Relaxed structures from a DFT study of interstitial Ir in GaN (P63mc)

They can include metastable forms, forms that only their symmetry keeps from distorting, and reference structures, such as a clean host or a free molecule. Many lattices were held, and may come from another functional. Learned potentials proposed many of the starting structures, and made any amorphous part.

A supercell with the defect (78 Ga, 1 Ir and 78 N atoms, charge -1), relaxed in r2SCAN:
157
Lattice="11.1438 -2.7574 5.1846 -1.592 -8.2721 10.3692 6.3679 -5.5148 -10.3692" pbc="T T T"
N 7.837 -6.504 -8.22
Ga 6.253 -7.418 -7.64
N 12.735 -7.357 -5.807
N 9.55 -7.35 -5.829
N 4.785 -4.601 -5.822
N 6.332 -7.379 -5.729
Ga 9.54 -9.185 -5.184
Ga 7.954 -6.439 -5.187
Ga 11.138 -6.433 -5.193
Ga 6.37 -9.223 -5.139
Ga 4.76 -6.42 -5.14
N 3.181 -3.697 -3.273
N 6.374 -9.209 -3.2
N 9.557 -9.18 -3.234
N 12.724 -9.186 -3.23
N 15.884 -9.202 -3.211
N 4.776 -6.43 -3.205
N 7.959 -6.437 -3.231
N 11.144 -6.433 -3.244
N 6.367 -3.674 -3.226
Ga 4.781 -10.13 -2.568
Ga 7.976 -10.121 -2.573
Ga 11.137 -10.108 -2.589
Ga 14.291 -10.118 -2.575
Ga 6.37 -7.361 -2.588
Ga 15.916 -7.357 -2.583
Ga 9.554 -7.348 -2.592
Ga 12.731 -7.348 -2.599
Ga 4.768 -4.58 -2.573
Ga 7.953 -4.599 -2.589
N 6.362 -12.303 -0.793
N 3.696 -2.135 -0.808
N 12.744 -7.336 -0.652
N 11.141 -4.593 -0.67
N 11.186 -10.068 -0.637
N 14.335 -10.101 -0.626
N 4.726 -10.04 -0.627
N 8.042 -10.01 -0.63
N 6.39 -7.373 -0.639
N 3.17 -7.335 -0.634
N 9.58 -7.314 -0.64
N 4.822 -4.676 -0.631
N 7.971 -4.603 -0.638
Ga 4.742 -11.889 0.002
Ga 11.235 -11.9 0.005
Ga 14.364 -11.938 0.018
Ga 6.38 -9.211 -0.015
Ga 12.757 -9.161 0.009
Ga 9.607 -9.136 0.01
Ga 4.8 -6.475 -0.003
Ga 7.967 -6.436 -0.003
Ga 11.163 -6.41 0.001
Ga 14.337 -6.429 -0.017
Ga 3.229 -3.737 -0.005
Ga 6.373 -3.677 -0.015
Ga 9.559 -3.681 -0.004
Ga 8.054 -11.812 0.063
Ga 1.108 -1.193 0.294
N 6.372 -9.198 1.945
N 1.591 -6.427 1.945
N 4.781 -6.439 1.948
N 6.36 -3.675 1.946
N 9.588 -14.711 2.004
N 4.764 -11.957 1.956
N 7.973 -11.927 2.005
N 11.164 -11.939 1.96
N 14.34 -11.942 1.964
N 3.181 -9.188 1.952
N 9.563 -9.188 1.963
N 12.74 -9.182 1.962
N 7.958 -6.44 1.952
N 11.139 -6.436 1.955
N 3.173 -3.681 1.95
N 9.537 -3.683 1.953
Ga 6.363 -12.869 2.584
Ga 9.567 -12.862 2.594
Ga 12.75 -12.865 2.599
Ga 4.78 -10.113 2.58
Ga 7.963 -10.091 2.614
Ga 11.152 -10.104 2.599
Ga 14.329 -10.105 2.603
Ga 6.366 -7.362 2.585
Ga 9.55 -7.352 2.592
Ga 3.187 -7.348 2.575
Ga 12.741 -7.335 2.59
Ga 1.585 -4.59 2.593
Ga 4.77 -4.596 2.582
Ga 7.944 -4.601 2.582
Ga 11.143 -4.59 2.591
Ga 3.184 -1.839 2.577
Ga 6.397 -1.849 2.615
N 6.36 -12.876 4.544
N 9.551 -12.866 4.548
N 1.604 -10.108 4.522
N 4.787 -10.122 4.524
N 6.355 -7.367 4.536
N 9.492 -7.416 4.542
N 3.198 -7.347 4.512
N 12.716 -7.346 4.55
N 10.861 -4.749 4.538
N 1.588 -4.58 4.534
N 4.747 -4.595 4.533
N 7.868 -4.616 4.537
N 14.312 -15.639 4.555
N 12.727 -12.868 4.55
N 7.942 -10.126 4.558
N 11.14 -10.115 4.55
Ga 3.203 -9.185 5.145
Ga 12.729 -14.702 5.188
Ga 7.948 -11.963 5.178
Ga 11.139 -11.953 5.184
Ga 4.778 -11.948 5.191
Ga 14.302 -11.919 5.189
Ga 6.358 -9.197 5.192
Ga 9.529 -9.232 5.188
Ga 12.73 -9.185 5.182
Ga 11.066 -6.546 5.2
Ga 1.617 -6.424 5.152
Ga 4.775 -6.432 5.175
Ga 7.931 -6.45 5.186
Ga 6.316 -3.678 5.191
Ga 9.404 -3.682 5.203
N 12.737 -14.708 7.137
N 7.951 -11.956 7.128
N 11.143 -11.951 7.131
N 3.238 -9.175 7.065
N 6.378 -9.19 7.137
N 9.549 -9.206 7.135
N 1.638 -6.401 7.071
N 4.803 -6.418 7.116
N 7.959 -6.435 7.138
N 11.117 -6.455 7.151
Ga 1.633 -10.1 7.716
Ga 0.034 -7.325 7.725
Ga 9.543 -12.87 7.76
Ga 12.737 -12.868 7.766
Ga 4.775 -10.103 7.789
Ga 7.956 -10.123 7.774
Ga 11.148 -10.111 7.765
Ga 3.198 -7.35 7.753
Ga 6.367 -7.356 7.781
Ga 9.53 -7.379 7.788
Ir 1.197 -8.515 9.638
N 4.923 -10.11 9.735
N 8.007 -10.123 9.717
N 11.168 -10.103 9.706
N 9.566 -7.356 9.732
N 3.351 -7.269 9.686
N 6.433 -7.342 9.734
Ga 11.141 -11.95 10.324
Ga 3.368 -9.195 10.43
Ga 6.453 -9.179 10.381
Ga 9.575 -9.199 10.357
N 11.101 -11.972 12.238
N 6.388 -9.188 12.337
N 9.538 -9.189 12.287
Ga 7.981 -10.118 12.964
